| crystal | space group | system | theory | remark | theoretical E<sub>gap</sub> [eV] | experimental value |
|---|---|---|---|---|---|---|
| orthorhombic ZnSb | Pbca | (010) surface, 7.8 Å film | HSE06@PBE | doubtful | 0.6 | bulk ZnSb (orthorhombic, Pbca): band gap = 0.56 eV (0 K) |
| 4H-Ge | - | (0001) slab, 20.0 Å layer with hydrogen surface passivation | DFT-LDA | - | 0.0 | - |